DFT results

Calculations on monoclinic Zr2IrGa (space group P2_1/m, No. 11) with DFT-r2SCAN yield a states at the Fermi level of 0.53 per eV per atom.

With DFT-r2SCAN, we obtain for La2Cu4ZnGa3 (space group P-4m2) a states at the Fermi level of 0.69 per eV per atom.

With DFT-r2SCAN, we obtain for tetragonal Mg2Rh5PtB2 (space group P4/mbm, No. 127) a states at the Fermi level of 0.74 per eV per atom.

With DFT-r2SCAN, we obtain for Co5In6 (space group Immm) a states at the Fermi level of 0.41 per eV per atom.

With DFT-r2SCAN, we obtain for monoclinic Y2Mn4Co3C3 (space group C2/c, No. 15) a states at the Fermi level of 0.39 per eV per atom.

Calculations on tetragonal HoCo2B2 (space group I4/mmm, No. 139) with DFT-r2SCAN yield a states at the Fermi level of 0.29 per eV per atom.

Calculations on monoclinic Zr2GaSn (space group P2_1/m, No. 11) with DFT-r2SCAN yield a states at the Fermi level of 0.42 per eV per atom.

With DFT-r2SCAN, we obtain for tetragonal ScMnNiP2 (space group I-4m2, No. 119) a states at the Fermi level of 0.32 per eV per atom.

Calculations on cubic ScPdZn3 (space group Pm-3m, No. 221) with DFT-r2SCAN yield a states at the Fermi level of 0.51 per eV per atom.

Calculations on triclinic Pt2Ga13 (space group P-1, No. 2) with DFT-r2SCAN yield a states at the Fermi level of 0.30 per eV per atom.

With DFT-r2SCAN, we obtain for Ca3AgZn8 (space group R3m) a states at the Fermi level of 0.37 per eV per atom.

Calculations on hexagonal Zr4SnSbN2 (space group P-6m2, No. 187) with DFT-r2SCAN yield a states at the Fermi level of 0.51 per eV per atom.

With DFT-r2SCAN, we obtain for hexagonal YPdCu (space group P-6m2, No. 187) a states at the Fermi level of 0.56 per eV per atom.

Calculations on hexagonal Ca3PdIn3Sn2 (space group P-62m, No. 189) with DFT-r2SCAN yield a states at the Fermi level of 0.27 per eV per atom.

Calculations on Mn2Pd5Si (space group Pbam) with DFT-r2SCAN yield a states at the Fermi level of 0.22 per eV per atom.

With DFT-r2SCAN, we obtain for rhombohedral BaPtAuIn (space group R3m, No. 160) a states at the Fermi level of 0.48 per eV per atom.